DFT results

| crystal | space group | case | method | E_ads of H2O (MLIP energy and geometry, no DFT relaxation) [eV] | MLIP adsorption energy difference (H2O minus NH3) on an MLIP-relaxed structure without DFT relaxation [eV] |
|---|---|---|---|---|---|
| cubic Ni2FeO4 | Fd-3m | (310) surface plane, slab: large | learned potential, on a structure that it relaxed and DFT didn't | -0.92 | 0.311 |